ordered In0.5Ga0.5N (space group P3m1)
functional: DFT (PBEsol)
mean atomic volume: 13.4 Å3/atom